First-principles data

At the CCSD(T)//ωB97X-D3(BJ) level, the ligand-exchange pathway from WBr5 + Si2H6 to WHBr4 + SiH3SiH2Br in the gas phase (remark: not checked against measurements; strong spin-orbit coupling is left out) shows a heat of reaction ΔH at 298 K of -4.1 kJ mol⁻¹.
According to r2SCAN+rVV10, a surface Cu atom (bonded to 9 Cu, and to I of the adsorbate; level with the adsorbate-free surface's top heavy atom; one of 3 alike) beside adsorbed atomic I on bare Cu(111) (coverage 1.14 per nm²) has a smallest bond length d(Cu–Cu) of 2.49 Å, a largest bonded Cu–Cu distance of 2.59 Å and a bond length between surface Cu and adsorbate I of 2.65 Å.
According to r2SCAN+rVV10, a Pca2_1 ZrO2 (011) slab in vacuum (8 cation layers) (polar axis c, with 3 H2O taken up on each face per 38 Å² cell) (remark: not checked against measurements) has an effective coordination number CN_eff for cation plane 7, starting from the surface with positive polarization charge of 6.6 and an effective coordination number CN_eff for cation plane 8, starting from the surface with positive polarization charge of 6.4.
According to transition-state theory on r2SCAN+rVV10, TiBr4 adsorbed on amorphous Si3N4 with 4.3×10¹⁴ cm⁻² NH2 and 4.3×10¹⁴ cm⁻² NH (1.16 nm² cell, gas at 10 Pa) (remark: not checked against measurements; includes a surface proton's move; one patch of a glass that a learned potential made; the slab has a lower form) has a lg θeq for molecular adsorption at 250 °C, with no reactions considered of 0.0.
At the r2SCAN+rVV10 level, planar-constrained hexagonal h-GaN with 16.7% of the cations replaced by La (clamped to the wurtzite phase's (0001) plane at -2% biaxial strain, one quasi-random Ga40La8N48 cell) shows a volume per cation of 26.90 Å³, a c-to-a ratio of 1.815 and a half the trace of the in-plane stress tensor (tensile positive) of -6.3 GPa.
At the r2SCAN on HSE06 geometries level, Ga on Si's site next to N on O's site in alpha-quartz SiO2 (P3221) (charge -1, spin 1/2, about C1 symmetry, nucleus: Ga with 3 O at 1.81 Å and 1 N at 1.87 Å, part of the defect, 1.87 Å from the atom with the most spin) shows a ⁶⁹Ga quadrupole coupling constant of -14.6 MHz and a spin density integrated over the atom's Voronoi cell of 0.000 electrons.
According to DFT-LDA, titanium-doped ZrO2 in the polar Pca2_1 phase, Ti on 6.25% of cation sites ((001) film at -2% biaxial strain, one quasi-random Zr30Ti2O64 cell, lowest unconstrained path found for polarization reversal in 32 formula units) (remark: not checked against measurements; the path passes a structure below both polar states) has a ΔEsw (switching barrier) of 27.2 meV per formula unit.
At the ωB97M-V//r2SCAN+rVV10 level, AlMe3 adsorbed on amorphous Ta2O5 with 4.7 OH per nm² (coverage 0.79 per nm², intact) (remark: not checked against measurements; one small patch, and a learned potential made the glass; the surface is metastable, as it has a lower form) shows an Ead with ½ E(Al2Me6) as the gas-phase reference of -1.26 eV.
At the PBE0-D3(BJ)//ωB97X-D3(BJ) level, the gas-phase DEA reaction SiCl2(C2H4) + e⁻ → SiCl(C2H4)⁻ + Cl (remark: not checked against measurements) shows a thermochemical reaction threshold ΔE(0 K) of 2.32 eV.
At the PBEsol ΔSCF on r2SCAN+rVV10 geometries level, a C atom (bonded to H, N and C, and to Ru of the surface; one of 2 alike) of intact adsorbed imidazole on bare Ru(0001) slab (coverage 0.99 per nm²) (remark: not checked against measurements) shows a core-level C 1s binding-energy shift (relative to C bonded to H, C and N in gaseous imidazole, 1.37 and 1.37 Å from its heavy neighbours, after adding the adsorbate-free surface's work function) of -0.73 eV.
According to scalar-relativistic ωB97M-V, a pair of neutral Cu and Hf atoms in vacuum (lowest electronic state found, classical scattering by the repulsive part of the potential, by centre-of-mass energy) (remark: not checked against measurements) has a σMT(E = 100 eV) of 4.11 Å², a σMT(E = 300 eV) of 2.68 Å², a σMT(E = 1000 eV) of 1.56 Å² and a σMT(E = 3000 eV) of 0.881 Å².
At the ωB97M(2)//PBE0-D3(BJ) level, gaseous Ni(EtCp)2 shows an EBS − ET (broken-symmetry singlet vs triplet) of 23.2 kJ mol⁻¹.
At the r2SCAN+rVV10 level, a single Ru adatom on the W(110) surface whose outermost layer is one-quarter Mo (remark: not checked against measurements; the added element's arrangement is assumed) shows an Ed (hopping, easiest direction) of 1.004 eV.
At the HSE06 + one-dimensional multiphonon theory level, a Ga-site vacancy (V_{Ga}) in InGaZnO4 (IGZO) (P2/m) (with its cations ordered, net spin 1 μB at charge 0 and 0 μB at charge -1) (remark: one charge is never the lowest (negative U); the same atoms are lower as another defect; the carrier changes its orbital on the way; from an extrapolated curve; near or past the s-wave limit, so it only shows fast capture; depends on where the coupling is taken; such values missed their lab check badly, and real capture can be far faster) shows a hole capture cross section by direct multiphonon emission at 300 K for the defect in charge state -1 of 4.3e-14 cm², a hole capture cross section by direct multiphonon emission at 150 K for the defect in charge state -1 of 6e-14 cm², a hole capture cross section by direct multiphonon emission at 450 K for the defect in charge state -1 of 3.4e-14 cm², a Cp (300 K, direct multiphonon capture, defect charge q = -1 before capture) of 3.5e-07 cm³/s and an activation energy of the hole capture cross section near 300 K for charge state -1 of -0.01 eV.
According to r2SCAN meta-GGA, an extra Ti atom in amorphous Ta50N32O18 (relaxed from the largest voids, mean over sites) (remark: a learned potential made the glass) has a QB(Ti), relaxed site of 1.74 e, an atomic volume of Ti at its relaxed site from Bader analysis of 9.3 Å³, a magnetic moment of Ti at rest of 0.0 μB and a nearest-neighbour distance from Ti at its equilibrium position of 1.89 Å.
At the HSE06 hybrid DFT level, As replacing O (As_{O}) in rutile germania (remark: a further charge may be stable; not checked against measurements) shows a highest stable charge state of 5 e and a lowest stable charge state q of -1 e.
At the HSE06 ΔSCF on r2SCAN+rVV10 geometries level, a surface O atom (bonded to H and 2 Al, and to Ti of the adsorbate; donating 2 H bonds to O; level with the adsorbate-free surface's top heavy atom; one of 3 alike) beside intact adsorbed TiBr4 on hydroxylated α-Al2O3(0001), with 15.3 bridging OH per nm² (coverage 0.73 per nm²) (remark: its lab check passed, but had no case like this) shows an O 1s core ionization energy (relative to the vacuum level of the surface with no adsorbate, calibrated using one experimental peak) of 535.96 eV and an O 1s relative binding energy (substrate line set to zero) of 1.80 eV.
At the transition-state theory with Eckart tunneling on PW6B95-D3(BJ)//ωB97X-D3(BJ) level, the gas-phase silylation Ir(acac)(cod) + SiH4 → Ir(SiH3)(cod) + Hacac (Hacac: acetylacetone (enol), acac: acetylacetonate, cod: 1,5-cyclooctadiene) (remark: not checked against measurements; in ωB97M-V at 300 °C it's limited by the products' separation, so only an upper bound) shows a common logarithm of the high-pressure limiting rate coefficient in cm³ molecule⁻¹ s⁻¹ at 100 °C of -27.9, a common logarithm of the high-pressure limiting rate coefficient in cm³ molecule⁻¹ s⁻¹ at 200 °C of -23.2, a common logarithm of the high-pressure limiting rate coefficient in cm³ molecule⁻¹ s⁻¹ at 300 °C of -20.6 and a common logarithm of the high-pressure limiting rate coefficient in cm³ molecule⁻¹ s⁻¹ at 400 °C of -19.2.
At the B2GP-PLYP-D3(BJ)//ωB97X-D3(BJ) level, V(OH)3(g) dissociating to V(OH)2(g) and OH(g) (remark: not checked against measurements) shows a BDE at 0 K of 3.85 eV.
According to r2SCAN+rVV10, rutile TiO2 codoped with 1 Al_Ti and 1 Ta_Ti per 8 f.u. (lowest arrangement found, stress-free, space group Cm, the ideal rutile cell's axes a ≤ b) (remark: not checked against measurements; the cell is polar, so this may be a frozen ferroelectric's response; undoped rutile TiO2 comes out much too soft; includes local shifts around the defects) has a P_ion (formal charges) of 6.6 μC/cm².
According to r2SCAN meta-GGA, amorphous indium gallium zinc oxide (In:Ga:Zn = 4:1:1 in atomic ratio) with interstitial hydrogen (charge -1, with H bonded to In at 1.86 Å, In at 2.02 Å, and 2.47 Å from the nearest O) (remark: a learned potential made the glass; this method's wavenumbers just missed their lab check) has a frequency of the highest harmonic H mode of 1401 cm^-1 and a QTAIM charge of H of -0.45 e.
At the r2SCAN meta-GGA level, an O atom (neighbours Zn at 1.88 Å (which has 3 O), Zn at 1.95 Å (4 O), Zn at 1.99 Å (4 O), Zn at 2.00 Å (4 O); 3.8 Å from the defect) at an O vacancy holding one H (charge -1; as H on metal; the missing O was bonded to 3 In and 1 Zn; nearest metals In at 1.7 Å, Zn at 2.0 Å, Zn at 2.2 Å, Zn at 2.7 Å and Zn at 3.0 Å) in amorphous In-Zn oxide (In:Zn = 1:3) (remark: such values missed their lab check; a learned potential made the glass; it may ionize in a larger cell; metals trap two of the electrons, and in HSE06 such forms are almost never as stable as charge +1) shows a NQCC C_Q for ¹⁷O of 3.41 MHz and a quadrupole asymmetry parameter η of 0.15.
At the RPBE level, a single Ru adatom on Co(0001) with Sb in a quarter of its top layer (remark: the same calculation in r2SCAN+rVV10 missed its lab check on metal adatoms; the adatom is metastable, as it's lower once it enters or rearranges the surface; the added element's arrangement is assumed) shows an adatom binding energy relative to the free atom (negative = bound) of -3.878 eV.
According to harmonic transition-state theory on optB88-vdW//rev-vdW-DF2, the reaction TaCp(CO)* → Ta(Cp)* + CO* on N-terminated ε-TaN(10-11) (remark: the same calculation in rev-vdW-DF2 missed its lab check on barriers; an earlier saddle may be higher) has a decadic logarithm of the forward rate coefficient in s⁻¹ at 200 °C of -0.6, a decadic logarithm of the forward rate coefficient in s⁻¹ at 300 °C of 1.9, a decadic logarithm of the forward rate coefficient in s⁻¹ at 400 °C of 3.6 and a 300 °C reverse rate constant per site at unit coverages, log10(k/s⁻¹) of 10.8.
According to r2SCAN on r2SCAN+rVV10 geometries, intact adsorbed SF6 on surface-hydroxylated m-HfO2(-111) (2.3 OH_t and 2.3 OH_br per nm²) (coverage 0.76 per nm²) has an adsorption-induced vacuum level shift ΔE_vac (relative to the surface without adsorbate) of -0.34 eV.
According to harmonic transition-state theory on RPBE//rev-vdW-DF2, the elementary step H2* → 2H* on Ir(111) in the presence of 5.8 CO* per nm² (1.03 nm² cell) (remark: the saddle is mainly another motion than the bond's breaking) has a decadic logarithm of the forward rate coefficient in s⁻¹ at 200 °C of 9.3, a decadic logarithm of the forward rate coefficient in s⁻¹ at 300 °C of 9.8, a decadic logarithm of the forward rate coefficient in s⁻¹ at 400 °C of 10.1, a 300 °C reverse rate constant per site at unit coverages, log10(k/s⁻¹) of 7.7 and a log10 of the reactive sticking coefficient at 300 °C, neglecting site blocking by the layer of -3.5.
At the harmonic transition-state theory on rev-vdW-DF2 level, splitting of Ti(NH)Cl4* into TiCl4* + NH* on the mixed nitrogen/titanium-terminated TiN(100) surface (remark: this method missed its lab check on barriers; the barrier may be too low, as DFT didn't follow the whole path) shows a decadic logarithm of the forward rate coefficient in s⁻¹ at 200 °C of -8.4, a decadic logarithm of the forward rate coefficient in s⁻¹ at 300 °C of -4.7, a decadic logarithm of the forward rate coefficient in s⁻¹ at 400 °C of -2.2 and a 300 °C reverse rate constant per site at unit coverages, log10(k/s⁻¹) of -2.0.
According to rev-vdW-DF2, NbF5 adsorbed on Si-terminated NbSi2(10-12) (remark: this method missed its lab check on binding energies) has an adsorption Gibbs free energy ΔG_ads(T, p) at T = 200 °C and p = 10 Pa, harmonic approximation of 0.64 eV, an adsorption Gibbs free energy ΔG_ads(T, p) at T = 300 °C and p = 10 Pa, harmonic approximation of 0.92 eV and an adsorption Gibbs free energy ΔG_ads(T, p) at T = 400 °C and p = 10 Pa, harmonic approximation of 1.18 eV.
According to rev-vdW-DF2, Mn_W defect in a free-standing 2H-WS2 monolayer has an equilibrium charge state at midgap of 0.00 e.
At the r2SCAN+rVV10 level, AlCl3 adsorbed on the bare (110) facet of Ta (coverage 0.81 per nm², reacted: split into Al (on Ta) and 3 × Cl (on Ta), 3 Al-Cl bonds opened) shows an E_ads,nl (nonlocal dispersion part of the adsorption energy) of -0.65 eV.
At the LAK on r2SCAN geometries level, an In atom (bonded to 6 O; 3.51 Å from the defect) at an O vacancy holding two H (charge 0; as two H on metals; the missing O was bonded to 1 In and 3 Zn; nearest metals Zn at 1.9 Å, Zn at 2.1 Å, In at 2.1 Å, Zn at 2.8 Å and Zn at 3.3 Å) in a-InGaZnO (In:Ga:Zn = 3:1:1) (remark: such values missed their lab check, which had only other elements; a learned potential made the glass) shows a ¹¹⁵In NQCC (C_Q) of 208 MHz.
At the DFT (PBEsol) level, tetragonal (P42/nmc) ZrO2 with Sr on 6.25% of the cation sites and compensating vacancies on 3.12% of the O sites (stress-free, one quasi-random Zr30Sr2O62 cell) (remark: not checked against measurements) shows a shortest lattice parameter of the pseudocubic cell of 5.097 Å, an intermediate pseudocubic lattice constant of 5.114 Å and a longest pseudocubic lattice constant of 5.158 Å.